Calculated properties

Crystal & Space group & Case & Theory & Remark & Result \\
\hline
trigonal Cd$_{3}$S$_{2}$Se & P3m1 & +1.5% equibiaxial strain in (0001) & PET-OMAD-S (machine-learned potential) & - & cell volume per atom 26.3 Å^3/atom \\
RbGe2AsBr2 & P-6m2 & - & r2SCAN & - & lowest optical phonon frequency at Γ (imaginary shown as negative) 45.05 cm-1 \\
cubic TiZrBa$_{2}$O$_{6}$ & Fm-3m & - & MACE-MPA-0 (machine-learned potential) & - & v$_{L}$ (polycrystal) 6.768 km s⁻¹; speed of sound (shear waves, polycrystal) 3.863 km s⁻¹; Θ$_{D}$ (elastic) 527.6 K \\
MgSnO2 & P4mm & - & MACE-MPA-0 (machine-learned potential) & doubtful: it includes the strain energy of another functional's geometry & enthalpy of formation -1.89 eV per atom \\
trigonal MgCuZn$_4$O$_6$ & P3m1 & - & MACE-MPA-0 (machine-learned potential) & - & stiffness matrix element C44 28.88 GPa; Poisson's ratio from the Hill-averaged bulk and shear moduli 0.376; v$_{L}$ (polycrystal) 5.886 km s⁻¹; speed of sound (shear waves, polycrystal) 2.628 km s⁻¹; Θ$_{D}$ (elastic) 382.7 K \\
trigonal MoWCSi & P3m1 & - & LDA & - & enthalpy of formation -0.12 eV per atom \\
SnO & - & two-dimensional crystal & r2SCAN & doubtful & hole effective mass (harmonic mean over directions) 4.741 m0 \\
LiMg7 & P-6m2 & -0.5% biaxial strain in the (0001) plane & MEAM (force field) & without LO-TO splitting & maximum zone-center phonon frequency (no LO-TO splitting) 249 cm-1 \\
rhombohedral NiCO$_{3}$ & R-3c & - & PBE & doubtful & theoretical bandgap 1.46 eV \\
indium gallium aluminum nitride (In$_2$GaAlN$_4$) & P3m1, No. 156 & at 3 GPa & PET-OMat-S (machine-learned potential) & - & cell volume per atom 13.3 Å^3/atom \\
ordered K$_{0.5}$Rb$_{0.5}$Au & Fm-3m & - & r2SCAN+rVV10 & - & incompressibility 20 GPa \\
rhombohedral CdPbS$_{2}$ & R-3m & - & MACE-MPA-0 (machine-learned potential) & - & enthalpy of formation -0.52 eV per atom \\